DFT results

We ran LAK with a full core hole on r2SCAN geometries on an O atom (neighbours In at 2.13 Å (which has 6 O), In at 2.15 Å (6 O), In at 2.21 Å (6 O), In at 2.46 Å (6 O)) in amorphous In2O3 (defect-free, quenched sample 7, 1 eV broadening, energy scale calibrated to ZnO's measured peak) (remark: not checked against measurements; a learned potential made the glass) and found that its O K-edge absorption intensity at the top of peak 1 of 3 (as a cross section) is 1.08 Mb, its O K-edge XAS intensity at the top of peak 2 of 3 (as a cross section) is 0.84 Mb and its absolute height of the 3rd of 3 oxygen K-edge absorption peaks is 0.33 Mb.
When an O atom (neighbours In at 2.06 Å (which has 5 O), In at 2.15 Å (6 O), In at 2.20 Å (6 O), In at 2.36 Å (6 O)) in amorphous ternary oxide containing indium and gallium in a mole ratio of 2 to 1 (defect-free, quenched sample 3, 1 eV broadening, energy scale calibrated to ZnO's measured peak) is calculated with r2SCAN with a full core hole (remark: not checked against measurements; a learned potential made the glass), the O K-edge absorption intensity at the top of peak 1 of 3 (as a cross section) is 1.03 Mb, the O K-edge XAS intensity at the top of peak 2 of 3 (as a cross section) is 0.66 Mb and the absolute height of the 3rd of 3 oxygen K-edge absorption peaks is 0.85 Mb.
We ran r2SCAN with a full core hole on an O atom (neighbours Ga at 1.89 Å (which has 4 O), Ga at 1.90 Å (4 O), Ga at 2.02 Å (4 O); 1.98 Å from the defect) at an O vacancy (charge 0; the missing O was bonded to 3 Ga; nearest metals Ga at 1.5 Å, Ga at 1.7 Å, Ga at 1.9 Å, Ga at 3.6 Å and Ga at 3.6 Å) in amorphous In-Ga oxide (In:Ga = 1:5) (1 eV broadening, energy scale calibrated to ZnO's measured peak) (remark: not checked against measurements; a learned potential made the glass) and found that its O K-edge absorption intensity at the top of peak 1 of 4 (as a cross section) is 0.78 Mb, its O K-edge XAS intensity at the top of peak 2 of 4 (as a cross section) is 0.79 Mb, its absolute height of the 3rd of 4 oxygen K-edge absorption peaks is 0.71 Mb and its σ_peak (O K-edge, peak 4 of 4) is 0.74 Mb.
When an O atom (neighbours Ga at 1.93 Å (which has 4 O), In at 2.16 Å (6 O), In at 2.18 Å (5 O), In at 2.41 Å (6 O)) in amorphous oxide with a metal composition of In:Ga:Zn = 2:3:1 (defect-free, quenched sample 2, 1 eV broadening, energy scale calibrated to ZnO's measured peak) is calculated with r2SCAN with a full core hole (remark: not checked against measurements; a learned potential made the glass), the O K-edge absorption intensity at the top of peak 1 of 2 (as a cross section) is 1.23 Mb and the O K-edge XAS intensity at the top of peak 2 of 2 (as a cross section) is 0.76 Mb.
We ran r2SCAN with a full core hole on an O atom (neighbours Ga at 1.83 Å (which has 4 O), Zn at 1.90 Å (3 O), Zn at 2.01 Å (4 O); 2.82 Å from the defect) at an O vacancy (charge 0; the missing O was bonded to 1 Ga and 3 Zn; nearest metals Zn at 1.5 Å, Ga at 1.7 Å, Zn at 2.0 Å, Zn at 3.1 Å and Zn at 3.2 Å) in amorphous Ga-Zn oxide (Ga:Zn = 1:2) (1 eV broadening, energy scale calibrated to ZnO's measured peak) (remark: not checked against measurements; a learned potential made the glass) and found that its O K-edge absorption intensity at the top of peak 1 of 5 (as a cross section) is 0.95 Mb, its O K-edge XAS intensity at the top of peak 2 of 5 (as a cross section) is 0.73 Mb, its absolute height of the 3rd of 5 oxygen K-edge absorption peaks is 0.61 Mb, its σ_peak (O K-edge, peak 4 of 5) is 0.47 Mb and its σ_peak (O K-edge, peak 5 of 5) is 0.46 Mb.
When an O atom (neighbours Ga at 1.93 Å (which has 4 O), In at 2.14 Å (4 O), Ga at 2.22 Å (5 O), In at 2.24 Å (5 O)) in amorphous ternary oxide containing indium and gallium in a mole ratio of 3 to 1 (defect-free, quenched sample 7, 1 eV broadening, energy scale calibrated to ZnO's measured peak) is calculated with LAK with a full core hole on r2SCAN geometries (remark: not checked against measurements; a learned potential made the glass), the O K-edge absorption intensity at the top of peak 1 of 3 (as a cross section) is 1.10 Mb, the O K-edge XAS intensity at the top of peak 2 of 3 (as a cross section) is 0.86 Mb and the absolute height of the 3rd of 3 oxygen K-edge absorption peaks is 0.70 Mb.
We ran r2SCAN with half a core hole on an O atom (neighbours Zn at 1.93 Å (which has 4 O), Zn at 1.95 Å (3 O), Ga at 1.96 Å (4 O), Zn at 1.97 Å (4 O); 2.86 Å from the defect) at an O vacancy (charge +2; the missing O was bonded to 4 Zn; nearest metals Zn at 2.4 Å, Zn at 2.5 Å, Zn at 2.5 Å, Zn at 2.7 Å and Zn at 3.6 Å) in amorphous ternary oxide containing gallium and zinc in a mole ratio of 1 to 5 (1 eV broadening, energy scale calibrated to ZnO's measured peak) (remark: not checked against measurements; a learned potential made the glass) and found that its O K-edge absorption intensity at the top of peak 1 of 4 (as a cross section) is 1.20 Mb, its O K-edge XAS intensity at the top of peak 2 of 4 (as a cross section) is 1.28 Mb, its absolute height of the 3rd of 4 oxygen K-edge absorption peaks is 0.54 Mb and its σ_peak (O K-edge, peak 4 of 4) is 0.64 Mb.
When an O atom (neighbours Zn at 1.95 Å (which has 4 O), Zn at 1.99 Å (4 O), Zn at 2.08 Å (4 O), In at 2.27 Å (6 O)) in amorphous oxide with a metal composition of In:Ga:Zn = 2:1:3 (defect-free, quenched sample 1, 1 eV broadening, energy scale calibrated to ZnO's measured peak) is calculated with r2SCAN with a full core hole (remark: not checked against measurements; a learned potential made the glass), the O K-edge absorption intensity at the top of peak 1 of 3 (as a cross section) is 1.15 Mb, the O K-edge XAS intensity at the top of peak 2 of 3 (as a cross section) is 0.85 Mb and the absolute height of the 3rd of 3 oxygen K-edge absorption peaks is 0.49 Mb.
When an O atom (neighbours Ga at 1.82 Å (which has 4 O), In at 2.11 Å (6 O), In at 2.22 Å (6 O)) in amorphous In-Ga-Zn oxide (In:Ga:Zn = 3:2:1) (defect-free, quenched sample 7, 1 eV broadening, energy scale calibrated to ZnO's measured peak) is calculated with LAK with a full core hole on r2SCAN geometries (remark: not checked against measurements; a learned potential made the glass), the O K-edge absorption intensity at the top of peak 1 of 3 (as a cross section) is 1.05 Mb, the O K-edge XAS intensity at the top of peak 2 of 3 (as a cross section) is 0.77 Mb and the absolute height of the 3rd of 3 oxygen K-edge absorption peaks is 0.38 Mb.
When an O atom (neighbours Ga at 1.82 Å (which has 4 O), Zn at 2.08 Å (4 O), Zn at 2.09 Å (4 O), In at 2.26 Å (4 O); 2.1 Å from the defect) at an O vacancy (charge 0; the missing O was bonded to 1 In and 2 Ga; nearest metals In at 1.6 Å, Ga at 1.7 Å, Ga at 2.2 Å, Zn at 3.4 Å and Zn at 3.5 Å) in amorphous In-Ga-Zn oxide (In:Ga:Zn = 2:1:1) (1 eV broadening, energy scale calibrated to ZnO's measured peak) is calculated with r2SCAN with a full core hole (remark: not checked against measurements; a learned potential made the glass), the O K-edge absorption intensity at the top of peak 1 of 4 (as a cross section) is 1.17 Mb, the O K-edge XAS intensity at the top of peak 2 of 4 (as a cross section) is 0.77 Mb, the absolute height of the 3rd of 4 oxygen K-edge absorption peaks is 0.47 Mb and the σ_peak (O K-edge, peak 4 of 4) is 0.50 Mb.
When an O atom (neighbours Ga at 1.85 Å (which has 4 O), Zn at 1.94 Å (4 O), Zn at 2.09 Å (4 O), Zn at 2.14 Å (2 O); 2.93 Å from the defect) at an O vacancy (charge 0; the missing O was bonded to 1 Ga and 2 Zn; nearest metals Zn at 1.3 Å, Ga at 1.8 Å, Zn at 2.8 Å, Ga at 3.0 Å and Zn at 3.1 Å) in amorphous ternary oxide containing gallium and zinc in a mole ratio of 2 to 1 (1 eV broadening, energy scale calibrated to ZnO's measured peak) is calculated with r2SCAN with a full core hole (remark: not checked against measurements; a learned potential made the glass; includes a lasting rearrangement of the glass), the O K-edge absorption intensity at the top of peak 1 of 3 (as a cross section) is 0.76 Mb, the O K-edge XAS intensity at the top of peak 2 of 3 (as a cross section) is 1.09 Mb and the absolute height of the 3rd of 3 oxygen K-edge absorption peaks is 0.38 Mb.
When an O atom (neighbours Zn at 2.00 Å (which has 4 O), Zn at 2.00 Å (5 O), In at 2.08 Å (5 O), Ga at 2.15 Å (5 O)) in amorphous In-Ga-Zn oxide (In:Ga:Zn = 1:1:4) (defect-free, quenched sample 6, 1 eV broadening, energy scale calibrated to ZnO's measured peak) is calculated with LAK with a full core hole on r2SCAN geometries (remark: not checked against measurements; a learned potential made the glass), the O K-edge absorption intensity at the top of peak 1 of 2 (as a cross section) is 0.97 Mb and the O K-edge XAS intensity at the top of peak 2 of 2 (as a cross section) is 0.56 Mb.
We ran r2SCAN with half a core hole on the mean spectrum of 8 random O atoms in amorphous oxide with a metal composition of In:Ga:Zn = 1:4:1 (defect-free, quenched sample 2, 1 eV broadening, energy scale calibrated to ZnO's measured peak) (remark: not checked against measurements; a learned potential made the glass) and found that its O K-edge absorption intensity at the top of peak 1 of 2 (as a cross section) is 1.12 Mb and its O K-edge XAS intensity at the top of peak 2 of 2 (as a cross section) is 0.88 Mb.
When an O atom (neighbours In at 2.08 Å (which has 5 O), In at 2.11 Å (5 O), In at 2.27 Å (6 O), In at 2.27 Å (5 O)) in amorphous In-Zn oxide (In:Zn = 5:1) (defect-free, quenched sample 2, 1 eV broadening, energy scale calibrated to ZnO's measured peak) is calculated with r2SCAN with half a core hole (remark: not checked against measurements; a learned potential made the glass), the O K-edge absorption intensity at the top of peak 1 of 3 (as a cross section) is 1.30 Mb, the O K-edge XAS intensity at the top of peak 2 of 3 (as a cross section) is 1.00 Mb and the absolute height of the 3rd of 3 oxygen K-edge absorption peaks is 0.86 Mb.
We ran LAK with a full core hole on r2SCAN geometries on an O atom (neighbours In at 2.13 Å (which has 4 O), In at 2.13 Å (5 O), Zn at 2.17 Å (4 O), In at 2.27 Å (5 O); 2.28 Å from the defect) at an O vacancy (charge +2; the missing O was bonded to 3 In and 1 Ga; nearest metals In at 2.4 Å, In at 2.6 Å, Ga at 2.7 Å, In at 3.0 Å and Zn at 3.6 Å) in low-density amorphous InGaZnO4 (4.75 g/cm³) (1 eV broadening, energy scale calibrated to ZnO's measured peak) (remark: not checked against measurements; a learned potential made the glass; the structure isn't a minimum in HSE06; includes a lasting rearrangement of the glass) and found that its O K-edge absorption intensity at the top of peak 1 of 3 (as a cross section) is 1.04 Mb, its O K-edge XAS intensity at the top of peak 2 of 3 (as a cross section) is 0.69 Mb and its absolute height of the 3rd of 3 oxygen K-edge absorption peaks is 0.57 Mb.
When an O atom (neighbours Zn at 1.95 Å (which has 4 O), Ga at 1.97 Å (4 O), Zn at 2.00 Å (4 O), Ga at 2.01 Å (4 O); 2.06 Å from the defect) at an O vacancy (charge +2; the missing O was bonded to 1 Ga and 2 Zn; nearest metals Ga at 1.8 Å, Zn at 2.1 Å, Zn at 2.2 Å, Ga at 3.2 Å and Zn at 3.5 Å) in amorphous ternary oxide containing gallium and zinc in a mole ratio of 1 to 1 (1 eV broadening, energy scale calibrated to ZnO's measured peak) is calculated with r2SCAN with half a core hole (remark: not checked against measurements; a learned potential made the glass), the O K-edge absorption intensity at the top of peak 1 of 2 (as a cross section) is 1.33 Mb and the O K-edge XAS intensity at the top of peak 2 of 2 (as a cross section) is 1.58 Mb.
When an O atom (neighbours Ga at 1.85 Å (which has 4 O), Zn at 1.94 Å (4 O), In at 2.14 Å (6 O)) in amorphous oxide with a metal composition of In:Ga:Zn = 5:1:6 (defect-free, quenched sample 7, 1 eV broadening, energy scale calibrated to ZnO's measured peak) is calculated with LAK with a full core hole on r2SCAN geometries (remark: not checked against measurements; a learned potential made the glass), the O K-edge absorption intensity at the top of peak 1 of 2 (as a cross section) is 1.08 Mb and the O K-edge XAS intensity at the top of peak 2 of 2 (as a cross section) is 0.89 Mb.
When an O atom (neighbours Zn at 1.88 Å (which has 4 O), Zn at 1.94 Å (5 O), Zn at 1.98 Å (4 O), Zn at 2.01 Å (4 O)) in amorphous ternary oxide containing indium and zinc in a mole ratio of 1 to 5 (defect-free, quenched sample 4, 1 eV broadening, energy scale calibrated to ZnO's measured peak) is calculated with r2SCAN with half a core hole (remark: not checked against measurements; a learned potential made the glass), the O K-edge absorption intensity at the top of peak 1 of 4 (as a cross section) is 0.79 Mb, the O K-edge XAS intensity at the top of peak 2 of 4 (as a cross section) is 1.10 Mb, the absolute height of the 3rd of 4 oxygen K-edge absorption peaks is 0.96 Mb and the σ_peak (O K-edge, peak 4 of 4) is 0.49 Mb.
When an O atom (neighbours Zn at 1.95 Å (which has 4 O), Zn at 1.97 Å (4 O), In at 2.14 Å (5 O), In at 2.28 Å (4 O); 3.15 Å from the defect) at an O vacancy (charge 0; the missing O was bonded to 3 In and 1 Zn; nearest metals In at 2.0 Å, Zn at 2.4 Å, In at 2.5 Å, In at 2.5 Å and In at 3.0 Å) in amorphous oxide with a metal composition of In:Ga:Zn = 1:3:6 (1 eV broadening, energy scale calibrated to ZnO's measured peak) is calculated with r2SCAN with a full core hole (remark: not checked against measurements; a learned potential made the glass; it may ionize in a larger cell), the O K-edge absorption intensity at the top of peak 1 of 3 (as a cross section) is 0.77 Mb, the O K-edge XAS intensity at the top of peak 2 of 3 (as a cross section) is 0.95 Mb and the absolute height of the 3rd of 3 oxygen K-edge absorption peaks is 0.33 Mb.
We ran r2SCAN with a full core hole on an O atom (neighbours Zn at 1.92 Å (which has 4 O), In at 2.07 Å (5 O), In at 2.10 Å (6 O), In at 2.42 Å (6 O); 1.86 Å from the defect) at an O vacancy (charge +2; the missing O was bonded to 3 In and 1 Zn; nearest metals Zn at 1.9 Å, In at 2.3 Å, In at 2.6 Å, In at 2.7 Å and In at 3.2 Å) in amorphous In-Zn oxide (In:Zn = 2:1) (1 eV broadening, energy scale calibrated to ZnO's measured peak) (remark: not checked against measurements; a learned potential made the glass) and found that its O K-edge absorption intensity at the top of peak 1 of 3 (as a cross section) is 1.22 Mb, its O K-edge XAS intensity at the top of peak 2 of 3 (as a cross section) is 0.64 Mb and its absolute height of the 3rd of 3 oxygen K-edge absorption peaks is 0.44 Mb.
We ran r2SCAN with a full core hole on an O atom (neighbours Ga at 1.87 Å (which has 4 O), Ga at 1.91 Å (4 O), Ga at 1.93 Å (4 O)) in amorphous In-Ga oxide (In:Ga = 1:2) (defect-free, quenched sample 2, 1 eV broadening, energy scale calibrated to ZnO's measured peak) (remark: not checked against measurements; a learned potential made the glass) and found that its O K-edge absorption intensity at the top of peak 1 of 2 (as a cross section) is 1.42 Mb and its O K-edge XAS intensity at the top of peak 2 of 2 (as a cross section) is 0.91 Mb.
When the mean spectrum of 8 random O atoms in amorphous In-Ga-Zn oxide (In:Ga:Zn = 3:1:2) (defect-free, quenched sample 6, 1 eV broadening, energy scale calibrated to ZnO's measured peak) is calculated with LAK with a full core hole on r2SCAN geometries (remark: not checked against measurements; a learned potential made the glass), the maximum cross section σ_max of the sole O K-edge absorption peak is 0.96 Mb.
When an O atom (neighbours Ga at 1.84 Å (which has 4 O), Ga at 1.86 Å (4 O), In at 2.16 Å (5 O); 3.61 Å from the defect) at an O vacancy (charge +2; the missing O was bonded to 1 In and 2 Ga; nearest metals Ga at 1.8 Å, In at 1.9 Å, Ga at 2.9 Å, Ga at 3.2 Å and In at 3.7 Å) in amorphous ternary oxide containing indium and gallium in a mole ratio of 1 to 1 (1 eV broadening, energy scale calibrated to ZnO's measured peak) is calculated with r2SCAN with half a core hole (remark: not checked against measurements; a learned potential made the glass), the O K-edge absorption intensity at the top of peak 1 of 4 (as a cross section) is 1.26 Mb, the O K-edge XAS intensity at the top of peak 2 of 4 (as a cross section) is 0.88 Mb, the absolute height of the 3rd of 4 oxygen K-edge absorption peaks is 0.85 Mb and the σ_peak (O K-edge, peak 4 of 4) is 0.52 Mb.
When an O atom (neighbours Zn at 1.99 Å (which has 4 O), Zn at 2.01 Å (4 O), Zn at 2.01 Å (4 O), In at 2.08 Å (4 O); 2.63 Å from the defect) at an O vacancy (charge 0; the missing O was bonded to 2 In and 1 Zn; nearest metals In at 1.6 Å, Zn at 1.6 Å, In at 2.1 Å, Zn at 2.9 Å and Zn at 3.2 Å) in amorphous ternary oxide containing indium and zinc in a mole ratio of 1 to 2 (1 eV broadening, energy scale calibrated to ZnO's measured peak) is calculated with LAK with a full core hole on r2SCAN geometries (remark: not checked against measurements; a learned potential made the glass), the O K-edge absorption intensity at the top of peak 1 of 2 (as a cross section) is 0.95 Mb and the O K-edge XAS intensity at the top of peak 2 of 2 (as a cross section) is 1.15 Mb.